First-principles data

Q: What does DFT-r2SCAN give for the (101) facet of Co$_4$WTi$_5$ [P4/mmm, no. 123] (11.8 Å film)?
A: The surface energy σ is 2.83 J/m2.

Q: What does DFT-HSE06 give for Co$_3$Mo$_3$Nb [P$\bar{6}$m2, no. 187]?
A: The theoretical energy gap is 0.00 eV.

Q: What does DFT-r2SCAN give for Hg on the In site (Hg$_{In}$) in chalcopyrite InAgS$_2$ (1 in 10)?
A: The lattice parameter a is 5.882 angstrom, the c is 11.37 angstrom, the mean dopant–neighbour distance over the 4 closest atoms is 2.549 angstrom and the ΔV$_{atom}$/V$_{atom}$ is -0.182 %.

Task: estimate the DFT-r2SCAN result for a neutral Hf antisite on the Co site (Hf$_{Co}$) in CoHfSi [Pnma, no. 62] (24-atom cell, from the pure elements).
Answer: E$_{form}$ 2.63 eV

Q: What does DFT-PBEsol give for the (110) facet of Bi$_2$InY [P4/mmm, no. 123] (5.9 Å film)?
A: The average DOS within approximately ±0.2 eV of the Fermi level is 0.547 states/eV per atom.

Q: What does DFT-r2SCAN give for the (100) surface of LaNiCuAl2 [P4/nmm] (10.6 Å film)?
A: The average DOS within approximately ±0.2 eV of the Fermi level is 0.754 states/eV per atom.

Task: estimate the SCAN+rVV10 result for a neutral missing Fe atom (v$_{Fe}$) in Al$_3$Fe$_2$ [I4/mmm, no. 139] (25-atom cell).
Answer: average DOS within approximately ±0.4 eV of the Fermi level 0.423 states/eV per atom, spin polarisation near the Fermi level -40.15 %, total spin moment m$_s$ of the cell 5.564 μ_B and largest on-site spin moment 1.483 μ_B

Task: estimate the HISS result for a (100) slab of MoV$_3$ (about 9 Å thick ({100} on the underlying cubic axes), with Ta for the outermost V).
Answer: vacuum work function 4.39 eV

Task: estimate the DFT-HSE06 result for the (100) surface of Ti2Te3 [C2/m] (18.0 Å film) (remark: doubtful).
Answer: theoretical energy gap 0.42 eV

Task: estimate the EAM (force field) result for Ag$_3$CuTi$_4$Zr$_4$ [I4mm, no. 107] (remark: doubtful: it relaxed to a cell whose proportions differ from the given one's by over 8%).
Answer: Θ$_D$ (elastic) 251.9 K

Q: What does DFT-r2SCAN give for the (100) facet of Al$_2$ZnPtCa [I4mm, no. 107] (8.2 Å film)?
A: The average DOS within approximately ±0.2 eV of the Fermi level is 0.582 states/eV per atom.

Task: estimate the MS-PBEl result for Ti$_2$HfC$_2$N [I4mm, no. 107].
Answer: average DOS within approximately ±0.2 eV of the Fermi level 0.240 states/eV per atom

Task: estimate the DFT-HSE06 result for Se substituting for As (site 2 of 2) in Ba2GeAs2 [P21/c] (1 in 16) (remark: doubtful: it includes the strain energy of another functional's geometry).
Answer: substitution energy E$_{sub}$ -0.74 eV

Q: What does DFT-HSE06 give for the (110) facet of Sn$_3$Sb$_2$As [I4/mmm, no. 139] (12.0 Å film) (remark: doubtful: it includes the strain energy of another functional's geometry)?
A: The surface energy σ is 0.24 J/m2.

Task: estimate the DFT-PBEsol result for ilmenite TiFeO$_3$ [R$\bar{3}$, no. 148].
Answer: average DOS within approximately ±0.4 eV of the Fermi level 0.382 states/eV per atom, spin polarisation near the Fermi level -99.60 % and largest on-site spin moment 3.494 μ_B
When TiFeO3 (R-3) is measured, the ordered moment is 4 μB (ilmenite, for Fe).

Task: estimate the DFT-r2SCAN result for the (111) facet of Pb$_3$Yb [Pm$\bar{3}$m, no. 221] (11.1 Å film).
Answer: vacuum work function 3.64 eV